[r²SCAN+rVV10] triclinic C3H12NNaO8P2 (space group P-1, No. 2): stiffness coefficient c24 = 9.5 GPa, stiffness coefficient c25 = -3.4 GPa, stiffness coefficient c26 = 2.8 GPa, stiffness coefficient c34 = 12.2 GPa, stiffness coefficient c35 = -6.0 GPa, stiffness coefficient c36 = -5.4 GPa
[r2SCAN] monoclinic Na2HTeSO5F3 (space group P21/c, No. 14): stiffness coefficient c46 = 3.3 GPa